DFT results

| Crystal | Symmetry | System | Functional | Result |
|---|---|---|---|---|
| Ca3CdO4 | Cmmm | uniaxially strained by -0.5% along [100] | GGA-PBEsol | a-axis lattice constant 6.655 Å; b-axis lattice constant 9.523 Å; c-axis lattice parameter 3.379 Å; density ρ 4.600 g/cm³; average nearest-neighbor distance 2.360 Å; distance from calcium to the closest atom in its first coordination shell 2.345 Å |
| ordered Sn0.5Ge0.5 | Imm2 | - | GGA-PBEsol | a-axis lattice constant 4.318 Å; b-axis lattice constant 4.324 Å; c-axis lattice parameter 30.65 Å; density ρ 5.553 g/cm³; average nearest-neighbor distance 2.611 Å; distance from germanium to the closest atom in its first coordination shell 2.534 Å |